With r²SCAN-D4//PBE0-D3(BJ), we obtain for the gas-phase reaction YH3 → YH2 + H (remark: not checked against measurements) a BDE at 298 K of 288.1 kJ mol⁻¹.

Calculations on the reaction Mo((CH3)3CN)2(N(CH3)2)2* → Mo((CH3)3CN)(N(CH3)2)2* + (CH3)3CN* on Mo(110) precovered with 9.1 O per nm² (1.75 nm² surface supercell) with rev-vdW-DF2 yield a Mo-N bond length in the transition state (breaking bond) of 3.44 Å, a magnitude of the imaginary vibrational wavenumber at the saddle point, slab kept rigid of 42 cm-1, a net Bader charge of the adsorbate at the transition state of -0.95 e and a ZPE difference between transition state and initial state of -0.01 eV.

With PBE0-D3(BJ), we obtain for the gas-phase reaction SnMe4 → SnMe3 + Me a BDE at 298 K of 284.9 kJ mol⁻¹ and a reaction entropy at 298 K and 1 bar of 166 J/(mol K).

With PBEsol ΔSCF on r²SCAN+rVV10 geometries, we obtain for a surface N atom (bonded to 3 Al, and to Si of the adsorbate; 0.1 Å above the adsorbate-free surface's top heavy atom) beside reacted SiH(NMe2)3 (split into C4H13N2Si (on Al and N) and C2H6N (on Al)) on bare, unpassivated (101̄0) AlN (coverage 1.08 × 10¹⁴ cm⁻²) (remark: its lab check passed, but had no case like this; other products may be lower) a N 1s core-level binding energy (CLBE, from the surface's pre-adsorption vacuum level, aligned to one measured peak) of 402.14 eV and a binding energy offset of the nitrogen 1s photoemission peak from the substrate's own peak of 0.78 eV.

With transition-state theory on HSE06-D3(BJ)//r²SCAN+rVV10, we obtain for HfCl4 adsorbed on a full inhibitor layer of acetic acid (bound by AcOH + OH* → C2H3O2* + H2O; 6.7 per nm²), less one molecule per cell, on a-HfO₂ slab with 6.7 surface OH per nm² (1.19 nm² surface unit cell) (remark: not checked against measurements; one patch of a glass that a learned potential made; with estimated vibrations) an Arrhenius E_des for intact molecular desorption at 250 °C of 1.78 eV, a common logarithm of k_des in s⁻¹ for the molecularly adsorbed species leaving intact at 150 °C of -3.0, a common logarithm of k_des in s⁻¹ for the molecularly adsorbed species leaving intact at 250 °C of 1.1 and a common logarithm of k_des in s⁻¹ for the molecularly adsorbed species leaving intact at 350 °C of 3.8.

Calculations on ε-NiIn (relaxed using the r2SCAN functional) with r²SCAN + Boltzmann transport with a constant mean free path (remark: not checked against measurements) yield a transverse orbital magnetoresistance ratio averaged over three axes for field times mean free path of 100 T nm of 0.74 %, a transverse orbital magnetoresistance ratio averaged over three axes for field times mean free path of 1000 T nm of 21 %, an ordinary (orbital) longitudinal magnetoresistance averaged over three axes at a field–mean-free-path product of 100 T nm of 0.39 % and an ordinary (orbital) longitudinal magnetoresistance averaged over three axes at a field–mean-free-path product of 1000 T nm of 10 %.

With ωB97M-V//ωB97X-D3(BJ), we obtain for dissociative ionization of gaseous Ga(PH₃) by electron impact yielding Ga⁺ + PH₃ + 2 e⁻ (remark: not checked against measurements) a thermochemical reaction threshold ΔE(0 K) of 6.05 eV.

With r2SCAN, we obtain for a Zn atom (bonded to 4 O; 2.67 Å from the defect) at interstitial H (charge +1; as a hydroxyl; nearest metals In at 2.5 Å, Zn at 2.5 Å, Zn at 2.7 Å, Zn at 2.7 Å and In at 2.7 Å) in amorphous InGaZnO4 (cooled at 270 K/ps) (remark: such values missed their lab check; a learned potential made the glass) a nuclear quadrupole coupling constant C_Q of ⁶⁷Zn of 25.7 MHz and a η (EFG) of 0.55.

Calculations on individual Zr atom on a free-standing 1H-TaS₂ membrane with a single-atom Ta vacancy with rev-vdW-DF2 (remark: not checked against measurements; a trap on the path costs more to leave; leaving the opening costs more) yield an activation energy for penetration of the sheet from the site where it lands of 0.02 eV.

With HSE06, we obtain for interstitial O near the interface of amorphous SiO2 on amorphous InGaZnO4 (1.6 Å into the amorphous SiO2 from interface 2, bonded to 2 O at charge +2, bonded to 2 Si at charge -2) (remark: one site in one model; the defect moves or rebonds away from this site; not converged with the cell's size; this method missed its lab check; includes rebonding) a total mass-weighted displacement, 0/-2 of 22.2 amu^½ Å.

Calculations on gaseous RhCl(CO)3 (name: tricarbonylchlororhodium) with ωB97X-D3(BJ) yield a ZPE of 0.714 eV, an ω_min (harmonic) of 50 cm-1 and a largest harmonic wavenumber of 2278 cm-1.

With B2GP-PLYP-D3(BJ)//ωB97X-D3(BJ), we obtain for gaseous Sb(SiH3)2 (name: bis(silyl)antimony) (remark: not checked against measurements) a vertical IP of 8.19 eV, an adiabatic ionization energy of 7.95 eV, a VEA of 1.83 eV, an EA (adiabatic) of 1.99 eV and a vertical detachment energy of the anion of 2.15 eV.

With RPBE ΔSCF on r²SCAN+rVV10 geometries, we obtain for a surface Ru atom (bonded to 6 Al and 4 Ru, and to C and Si of the adsorbate; 0.2 Å above the adsorbate-free surface's top heavy atom) beside reacted SiHMe3 (split into C2H6Si (on Ru), H (on Ru) and CH3 (on Ru)) on bare, unpassivated (110) RuAl (coverage 1.00 × 10¹⁴ cm⁻²) (remark: its lab check passed, but had no case like this; its calibration, in a metal, may not carry over; other products may be lower) a Ru 3d5/2 binding energy (referenced to the Fermi level, calibrated to one measured line) of 279.10 eV.

Calculations on tetragonal P42/nmc HfO₂ with Lu substituting 6.25% of the cation sites and charge-compensating vacancies on 1.56% of the O sites (0 GPa, Hf₃₀Lu₂O₆₃ quasirandom supercell, single configuration) with r2SCAN (remark: not checked against measurements; the tetragonal cell has distorted in this method) yield a pseudocubic short-axis length of 5.075 Å, an intermediate edge length of the pseudocubic cell of 5.096 Å and a long-axis lattice parameter of the pseudocubic cell of 5.181 Å.

With PBEsol + harmonic transition-state theory on rescaled r²SCAN geometries and vibrations, we obtain for B migration by the interstitial mechanism in Ti (P63/mmc) (in the fastest direction, within the (001) plane) (remark: the same calculation in r2SCAN missed its lab check on diffusivities) a common logarithm of the diffusion constant in m² s⁻¹ at 100 °C of -19.9, a common logarithm of the diffusion constant in m² s⁻¹ at 400 °C of -13.6, a common logarithm of the diffusion constant in m² s⁻¹ at 800 °C of -10.6, an activation energy for diffusion from the Arrhenius slope at 400 °C of 1.06 eV and a log10 D0 (D0 in m²/s, T = 400 °C) of -5.7.

With ωB97M-V//ωB97X-D3(BJ), we obtain for the gas-phase reaction SnF₃Br⁻ → SnF₂Br + F⁻ (remark: not checked against measurements) a dissociation energy D_0 of 3.79 eV.